Computed values

r2SCAN on HSE06 geometries gives a nearest-neighbor Sr_Hf–W_Hf pair in monoclinic HfO2 (#14) (charge -2, spin 1, about C1 symmetry, nucleus: Hf with 7 O at 2.04 to 2.24 Å, 3.53 Å from the atom with the most spin) a N↑ − N↓ in the atom's Voronoi cell of 0.004 electrons.